Q: What does DD-RSH-CAM give for substitutional bismuth on the indium site (Bi_In) in zinc-blende InAs [F4̄3m] (remark: further charges may be stable)?
A: The no-phonon line energy for electron trapping by the defect in charge state +2 is 0.30 eV, the relaxation energy for electron capture in charge state +2 is 0.16 eV, the mean phonon energy Eph for capture of an electron by the +2 charge state is 22 meV, the lower-bound estimate of the Huang–Rhys parameter S for electron trapping in charge state +2 is 7.0 and the classical electron capture barrier for charge state +2 is 0.03 eV.

Q: What does r2SCAN+rVV10 with HSE06 band edges give for a native bismuth interstitial (Biᵢ) in monoclinic BiInS₃ [P2₁/m] (remark: further charges may be stable)?
A: The E_ZPL (hole capture, initial charge +1) is 1.28 eV, the Franck-Condon shift dFC for capture of a hole by a center of charge +1 is 0.26 eV, the average phonon energy for hole capture in charge state +1 is 26 meV, the photoluminescence peak energy for radiative recombination of a valence-band hole with the defect in charge state +1 is 1.02 eV and the emission linewidth at room temperature for hole capture by the +1 charge state is 0.28 eV.

Q: What does r2SCAN with HSE06 band edges give for substitutional tungsten on the arsenic site (W_As) in tetragonal As₂O₅ [P4₁2₁2] (4a site at (0.1, 0.1, 0)) (remark: further charges may be stable)?
A: The E_ZPL (hole capture, initial charge 0) is 2.85 eV, the Franck-Condon shift dFC for capture of a hole by a center of charge 0 is 0.79 eV, the average phonon energy for hole capture in charge state 0 is 92 meV, the lower limit of the Huang-Rhys parameter for hole capture at q = 0 is 8.6, the classical hole capture barrier (q = 0) is 1.34 eV and the photoluminescence peak energy for radiative recombination of a valence-band hole with the defect in charge state 0 is 2.06 eV.

Task: estimate the r2SCAN+rVV10 with HSE06 band edges result for W on S's site in 2H-WS2 [P63/mmc] (remark: further charges may be stable).
Answer: no-phonon line energy for electron trapping by the defect in charge state +1 0.98 eV, relaxation energy for electron capture in charge state +1 0.11 eV, mean phonon energy Eph for capture of an electron by the +1 charge state 19 meV, luminescence peak if a centre of charge +1 captures an electron radiatively 0.87 eV and emission FWHM at room temperature for electron capture in charge state +1 0.18 eV

Q: What does r2SCAN with HSE06 band edges give for substitutional niobium on the hafnium site (Nb_Hf) in monoclinic Hf₃O₃N₂ [Cm] (2a site at (0.05, 0, 0.68))?
A: The E_ZPL (hole capture, initial charge 0) is 3.17 eV, the Franck-Condon shift dFC for capture of a hole by a center of charge 0 is 0.75 eV, the average phonon energy for hole capture in charge state 0 is 78 meV, the lower limit of the Huang-Rhys parameter for hole capture at q = 0 is 9.6, the classical hole capture barrier (q = 0) is 1.97 eV and the photoluminescence peak energy for radiative recombination of a valence-band hole with the defect in charge state 0 is 2.43 eV.

Q: What does r2SCAN with HSE06 band edges give for substitutional niobium on the zirconium site (Nb_Zr) in rhombohedral Ba₂Zr₇O₁₆ [R3̄] (3a site at (0, 0, 0))?
A: The E_ZPL (hole capture, initial charge 0) is 4.43 eV, the Franck-Condon shift dFC for capture of a hole by a center of charge 0 is 0.67 eV, the average phonon energy for hole capture in charge state 0 is 86 meV, the lower limit of the Huang-Rhys parameter for hole capture at q = 0 is 7.8, the classical hole capture barrier (q = 0) is 5.31 eV and the photoluminescence peak energy for radiative recombination of a valence-band hole with the defect in charge state 0 is 3.76 eV.

Q: What does r2SCAN with HSE06 band edges give for a niobium antisite on the lanthanum site (Nb_La) in scheelite LaNbO₄?
A: The E_ZPL (hole capture, initial charge +1) is 3.25 eV, the Franck-Condon shift dFC for capture of a hole by a center of charge +1 is 0.80 eV, the average phonon energy for hole capture in charge state +1 is 65 meV, the lower limit of the Huang-Rhys parameter for hole capture at q = +1 is 12.4, the classical hole capture barrier (q = +1) is 1.87 eV and the photoluminescence peak energy for radiative recombination of a valence-band hole with the defect in charge state +1 is 2.45 eV.

Q: What does DD-RSH-CAM give for substitutional antimony on the germanium site (Sb_Ge) in gamma-Ca₂GeO₄?
A: The E_ZPL (hole capture, initial charge 0) is 5.26 eV, the Franck-Condon shift dFC for capture of a hole by a center of charge 0 is 1.88 eV, the average phonon energy for hole capture in charge state 0 is 60 meV, the lower limit of the Huang-Rhys parameter for hole capture at q = 0 is 31.5, the classical hole capture barrier (q = 0) is 1.53 eV and the photoluminescence peak energy for radiative recombination of a valence-band hole with the defect in charge state 0 is 3.39 eV.

Task: estimate the r2SCAN with HSE06 band edges result for a native niobium interstitial (Nbᵢ) in T-YNbO₄.
Answer: E_ZPL (hole capture, initial charge +3) 2.83 eV, Franck-Condon shift dFC for capture of a hole by a center of charge +3 1.44 eV, photoluminescence peak energy for radiative recombination of a valence-band hole with the defect in charge state +3 1.39 eV and emission linewidth at room temperature for hole capture by the +3 charge state 0.79 eV

Q: What does r2SCAN with HSE06 band edges give for an oxygen antisite on the fluorine site (O_F) in cuspidine (Ca₄Si₂O₇F₂) (Wyckoff position 4e at (0.43, 0.51, 0.6))?
A: The no-phonon line energy for electron trapping by the defect in charge state 0 is 4.74 eV, the relaxation energy for electron capture in charge state 0 is 1.51 eV, the mean phonon energy Eph for capture of an electron by the 0 charge state is 51 meV, the lower-bound estimate of the Huang–Rhys parameter S for electron trapping in charge state 0 is 29.3, the classical electron capture barrier for charge state 0 is 1.73 eV and the luminescence peak if a centre of charge 0 captures an electron radiatively is 3.23 eV.

Q: What does r2SCAN with HSE06 band edges give for a native selenium interstitial (Seᵢ) in rhombohedral ordered ZnSe₀.₅S₀.₅ [R3m]?
A: The no-phonon line energy for electron trapping by the defect in charge state +1 is 2.34 eV, the relaxation energy for electron capture in charge state +1 is 0.34 eV, the mean phonon energy Eph for capture of an electron by the +1 charge state is 28 meV, the luminescence peak if a centre of charge +1 captures an electron radiatively is 2.00 eV and the emission FWHM at room temperature for electron capture in charge state +1 is 0.33 eV.

Task: estimate the r2SCAN with HSE06 band edges result for substitutional niobium on the hafnium site (Nb_Hf) in triclinic Hf₂ON₂ [P1] (1a site at (0.0, 0.51, 0.5)) (remark: further charges may be stable).
Answer: E_ZPL (hole capture, initial charge 0) 2.76 eV, Franck-Condon shift dFC for capture of a hole by a center of charge 0 0.48 eV, average phonon energy for hole capture in charge state 0 77 meV, lower limit of the Huang-Rhys parameter for hole capture at q = 0 6.2, classical hole capture barrier (q = 0) 2.71 eV and photoluminescence peak energy for radiative recombination of a valence-band hole with the defect in charge state 0 2.28 eV

Q: What does r2SCAN with HSE06 band edges give for an oxygen antisite on the fluorine site (O_F) in tetragonal Al₂Sn(BO₃)₂F₂ [I4₁/amd]?
A: The no-phonon line energy for electron trapping by the defect in charge state 0 is 3.82 eV, the relaxation energy for electron capture in charge state 0 is 1.53 eV, the mean phonon energy Eph for capture of an electron by the 0 charge state is 74 meV, the lower-bound estimate of the Huang–Rhys parameter S for electron trapping in charge state 0 is 20.7, the classical electron capture barrier for charge state 0 is 0.86 eV and the luminescence peak if a centre of charge 0 captures an electron radiatively is 2.29 eV.

Q: What does r2SCAN with HSE06 band edges give for Nb on Zr's site in Ag2Zr(SeO3)2F2 [Cmce] (remark: further charges may be stable)?
A: The E_ZPL (hole capture, initial charge -1) is 2.29 eV.

Task: estimate the r2SCAN with HSE06 band edges result for substitutional fluorine on the oxygen site (F_O) in monoclinic SrMgP₃O₂N₅ [P2₁/c] (Wyckoff position 4e at (0.28, 0.55, 0.45)).
Answer: no-phonon line energy for electron trapping by the defect in charge state 0 2.84 eV, relaxation energy for electron capture in charge state 0 1.39 eV, mean phonon energy Eph for capture of an electron by the 0 charge state 82 meV, lower-bound estimate of the Huang–Rhys parameter S for electron trapping in charge state 0 16.8, classical electron capture barrier for charge state 0 0.38 eV and luminescence peak if a centre of charge 0 captures an electron radiatively 1.45 eV

Task: estimate the r2SCAN with HSE06 band edges result for V on Mg's site in MgScGaO4 [Imma].
Answer: no-phonon line energy for electron trapping by the defect in charge state +2 2.58 eV, relaxation energy for electron capture in charge state +2 0.90 eV, mean phonon energy Eph for capture of an electron by the +2 charge state 78 meV, lower-bound estimate of the Huang–Rhys parameter S for electron trapping in charge state +2 11.6, classical electron capture barrier for charge state +2 0.78 eV and luminescence peak if a centre of charge +2 captures an electron radiatively 1.68 eV

Q: What does HSE06 give for substitutional iron on the indium site (Fe_In) in ZB InP?
A: The no-phonon line energy for electron trapping by the defect in charge state 0 is 0.84 eV, the relaxation energy for electron capture in charge state 0 is 0.15 eV, the mean phonon energy Eph for capture of an electron by the 0 charge state is 32 meV, the luminescence peak if a centre of charge 0 captures an electron radiatively is 0.69 eV and the emission FWHM at room temperature for electron capture in charge state 0 is 0.22 eV.

Q: What does r2SCAN with HSE06 band edges give for V on Y's site in BaY2Si2O7F2 [P-1] (site 2i at 0.17 0.2 0.62)?
A: The E_ZPL (hole capture, initial charge -1) is 4.12 eV, the Franck-Condon shift dFC for capture of a hole by a center of charge -1 is 1.22 eV, the average phonon energy for hole capture in charge state -1 is 69 meV, the lower limit of the Huang-Rhys parameter for hole capture at q = -1 is 17.6, the classical hole capture barrier (q = -1) is 1.72 eV and the photoluminescence peak energy for radiative recombination of a valence-band hole with the defect in charge state -1 is 2.90 eV.

Task: estimate the r2SCAN with HSE06 band edges result for W on Ta's site in Ba4Ta2O9 [P63/m] (remark: further charges may be stable).
Answer: E_ZPL (hole capture, initial charge 0) 4.19 eV, Franck-Condon shift dFC for capture of a hole by a center of charge 0 1.05 eV, average phonon energy for hole capture in charge state 0 69 meV, lower limit of the Huang-Rhys parameter for hole capture at q = 0 15.3, classical hole capture barrier (q = 0) 2.35 eV and photoluminescence peak energy for radiative recombination of a valence-band hole with the defect in charge state 0 3.14 eV

Task: estimate the HSE06 result for a native oxygen interstitial (Oᵢ) in rhombohedral Y₃ScO₆ [R3̄].
Answer: no-phonon line energy for electron trapping by the defect in charge state +1 5.34 eV

Q: What does HSE06 give for Sb on Ga's site in zinc-blende GaSb [F-43m]?
A: The no-phonon line energy for electron trapping by the defect in charge state +2 is 0.50 eV, the relaxation energy for electron capture in charge state +2 is 0.15 eV, the mean phonon energy Eph for capture of an electron by the +2 charge state is 18 meV, the luminescence peak if a centre of charge +2 captures an electron radiatively is 0.35 eV and the emission FWHM at room temperature for electron capture in charge state +2 is 0.21 eV.

Task: estimate the HSE06 result for substitutional niobium on the hafnium site (Nb_Hf) in 1T-HfSe₂ [P3̄m1].
Answer: no-phonon line energy for electron trapping by the defect in charge state +1 0.77 eV, relaxation energy for electron capture in charge state +1 0.31 eV, mean phonon energy Eph for capture of an electron by the +1 charge state 21 meV, lower-bound estimate of the Huang–Rhys parameter S for electron trapping in charge state +1 14.5, classical electron capture barrier for charge state +1 0.17 eV and luminescence peak if a centre of charge +1 captures an electron radiatively 0.46 eV

Q: What does r2SCAN with HSE06 band edges give for substitutional niobium on the zirconium site (Nb_Zr) in monoclinic ZrSi₂O₆ [C2/c]?
A: The E_ZPL (hole capture, initial charge 0) is 4.19 eV, the Franck-Condon shift dFC for capture of a hole by a center of charge 0 is 0.96 eV, the average phonon energy for hole capture in charge state 0 is 102 meV, the lower limit of the Huang-Rhys parameter for hole capture at q = 0 is 9.4, the classical hole capture barrier (q = 0) is 2.73 eV and the photoluminescence peak energy for radiative recombination of a valence-band hole with the defect in charge state 0 is 3.23 eV.

Task: estimate the r2SCAN with HSE06 band edges result for substitutional chromium on the zinc site (Cr_Zn) in wurtzite ZnO (remark: further charges may be stable).
Answer: E_ZPL (hole capture, initial charge +1) 1.78 eV, Franck-Condon shift dFC for capture of a hole by a center of charge +1 0.95 eV, average phonon energy for hole capture in charge state +1 64 meV, lower limit of the Huang-Rhys parameter for hole capture at q = +1 14.8, classical hole capture barrier (q = +1) 0.18 eV and photoluminescence peak energy for radiative recombination of a valence-band hole with the defect in charge state +1 0.84 eV